## Sn2HfO4 (P42/mbc)
HSE06 hybrid DFT results
theoretical smallest direct gap: 2.727 eV

## wurtzite indium monoantimonide
HSE06 hybrid DFT results
theoretical smallest direct gap: 0.341 eV
experiment: InSb (sphalerite, F-43m): band gap 0.17 eV (300 K, direct)

## AlKSiO4 (I-4, #82), +3.6% biaxial strain parallel to (110), zero out-of-plane strain
HISS results
theoretical smallest direct gap: 6.890 eV

## Al4ScSb5 (I-4, #82)
HSE06 hybrid DFT results
theoretical smallest direct gap: 2.094 eV

## Sr3BaCl4I4 (I4mm, #107)
DFT-LDA results
theoretical smallest direct gap: 2.577 eV

## tungstia (WO3) (Pbcm, #57), uniaxial strain ε = +1.5% along [100]
HSE06 hybrid DFT results
theoretical smallest direct gap: 2.566 eV
experiment: unstrained WO3 (P21/c): smallest direct gap 3.5 eV (direct optical gap, photoelectrochemical)

## Li2ClBr (P-4m2, #115), at a pressure of 1 GPa
HSE06 hybrid DFT results
theoretical smallest direct gap: 6.423 eV

## ZnMg3O4 (P3m1, #156)
HSE06 hybrid DFT results
theoretical smallest direct gap: 3.744 eV

## lanthanum lutetium oxide (LaLuO3) (P6_3/mmc, #194), in the LaScO3 lattice
HISS+SOC results
theoretical smallest direct gap: 5.675 eV
experiment: unstrained LaLuO3 (perovskite, Pnma): optical gap 5.6 eV

## SnCdNa2S4 (I-4, #82)
TASK results
theoretical smallest direct gap: 3.507 eV

## In2AgLiTe4 (I-4, #82)
PBE0 results
theoretical smallest direct gap: 2.220 eV

## CdSb2 (I4_122, #98)
r2SCAN meta-GGA results
theoretical smallest direct gap: 0.476 eV

## NbBiSr2O6 (R-3, #148)
HLE17 results
theoretical smallest direct gap: 2.494 eV

## AlGaIn2As4 (I-42m, #121)
HSE06 hybrid DFT results
theoretical smallest direct gap: 1.083 eV

## HgCdMg2Te4 (P3m1, #156), -1% equibiaxial strain in (0001)
DD-r²SCANH results
theoretical smallest direct gap: 1.518 eV

## AlSr2O3H (I4mm, #107), +3% biaxial strain parallel to (110), zero out-of-plane strain
HISS+SOC results
theoretical smallest direct gap: 6.481 eV